First-principles data

an O vacancy near the interface of HfO2/SiO2 on Si0.75Ge0.25(001) strained to Si, 0.7 Å into the amorphous SiO2 from interface 1, the upper (001) face of Si0.75Ge0.25 against SiO2, total charge 0, reaction: Si-Si + HF → Si-F + H-Si by HISS (remark: one path at one site in one model; not checked against measurements) -> initial-state energy, E_IS, with the lone neutral site and HF in the gas phase as the energy zero -0.20 eV, energy of the transition state with respect to the neutral site plus free HF 1.16 eV